formula & symmetry & system & method & remark & result & experimental value \\
\hline
Ni2LiAg3H4 & C2, no. 5 & lattice parameters set to Pt2LiAg3H4 values & r2SCAN & - & density of states within about 0.2 eV of the Fermi level 0.191 states/eV per atom & - \\
niobium phosphide (NbP) & Fm-3m, no. 225 & - & PBEsol & - & density of states within about 0.2 eV of the Fermi level 0.709 states/eV per atom & - \\
Sn3SiGe4 & P-43m, no. 215 & biaxially strained by +1.6% in the (001) plane & PBE & - & density of states within about 0.2 eV of the Fermi level 0.044 states/eV per atom; energy relative to the unstrained cell 3.656 meV/atom; mean in-plane stress, positive in tension 1.355 GPa & - \\
MnZn3 & P-6m2, no. 187 & - & PBEsol & not the ground state & density of states within about 0.2 eV of the Fermi level 0.540 states/eV per atom; mean Fermi velocity 4.271 10⁵ m/s; spin polarisation near the Fermi level -22.46 %; largest spin moment on one atom 1.902 μB; energy relative to the P63/mmc structure 59.29 meV/atom & MnZn3 (α): ordered moment 2.5 μB (for Mn, neutron diffraction) \\
silicon carbide (SiC) & Cm, no. 8 & - & LDA & - & density of states within about 0.2 eV of the Fermi level 0.169 states/eV per atom & - \\
C15 HfZn2 & Fd-3m & - & LDA & - & density of states within about 0.2 eV of the Fermi level 1.150 states/eV per atom & - \\
full-Heusler MnNi2Sn & - & - & PBEsol & - & density of states within about 0.2 eV of the Fermi level 0.660 states/eV per atom; mean Fermi velocity 4.401 10⁵ m/s; spin polarisation near the Fermi level -27.68 %; shear modulus (Hill average) 40.00 GPa; Young's modulus (Hill average) 110.9 GPa; elastic constant C11 175.5 GPa & - \\
B2 CoAl & Pm-3m & - & r2SCAN & - & density of states within about 0.2 eV of the Fermi level 0.346 states/eV per atom; mean Fermi velocity 2.981 10⁵ m/s; shear modulus (Hill average) 134.4 GPa; Young's modulus (Hill average) 329.5 GPa; elastic constant C11 333.9 GPa; elastic constant C12 132.9 GPa & Young's modulus 294 GPa (B2) \\
Ni2InBi & P4mm, no. 99 & external pressure of 12 GPa & r2SCAN & - & density of states within about 0.2 eV of the Fermi level 0.371 states/eV per atom; mean Fermi velocity 5.920 10⁵ m/s & - \\
HfZrN2 & P4/mmm, no. 123 & biaxially strained by +1.6% in the (001) plane & r2SCAN & - & density of states within about 0.2 eV of the Fermi level 0.313 states/eV per atom; mean Fermi velocity 10.06 10⁵ m/s; energy relative to the unstrained cell 10.66 meV/atom; mean in-plane stress, positive in tension 9.077 GPa & - \\
CoFe & P2_1/m, no. 11 & - & revPBE & - & density of states within about 0.2 eV of the Fermi level 0.841 states/eV per atom; mean Fermi velocity 3.350 10⁵ m/s; spin polarisation near the Fermi level -63.64 %; largest spin moment on one atom 2.589 μB & Fe0.5Co0.5 (B2, Pm-3m): ordered moment 3 μB (for Fe, ordered alloy, approximate value, polarised neutron diffraction) \\
WMoAgAl5 & P4/mmm, no. 123 & biaxially strained by +1.2% in the (100) plane & LDA & - & density of states within about 0.2 eV of the Fermi level 0.193 states/eV per atom; energy relative to the unstrained cell 2.997 meV/atom; mean in-plane stress, positive in tension 2.641 GPa & - \\
Nb2HfSi6 & C222, no. 21 & - & PBEsol & - & density of states within about 0.2 eV of the Fermi level 0.229 states/eV per atom & - \\
Al4P3As & R-3m, no. 166 & - & RPBE & - & density of states within about 0.2 eV of the Fermi level 0.289 states/eV per atom & - \\
BaAg2As2 & I4/mmm, no. 139 & uniaxial [100] strain of +4.5%, laterally clamped & SCAN & - & density of states within about 0.2 eV of the Fermi level 0.348 states/eV per atom & - \\
AgAuCuBi & P3m1, no. 156 & - & AM05 & - & density of states within about 0.2 eV of the Fermi level 0.362 states/eV per atom & - \\